Simulation summary

1. clean Ru(0001) surface, reaction Ru(EtCp)(dmpd) → C14H19Ru* + H* (by C-H scission; Ru(EtCp)(dmpd) = (2,4-dimethylpentadienyl)(ethylcyclopentadienyl)ruthenium) at a full inhibitor layer of trimethoxy(propyl)silane (bound by Si(nPr)(OMe)3 → SiC6H15O3* + ½ H2; 1.9 per nm²), 1.57 nm² supercell: rev-vdW-DF2//r2SCAN+rVV10 (remark: not checked against measurements; an unconfirmed saddle) transition-state energy (relative to the separated reactants) 1.38 eV, activation barrier (from the adsorbed state) 2.01 eV, shift of the transition-state energy by the inhibitor (inhibited less uninhibited surface, each at its best site) 2.54 eV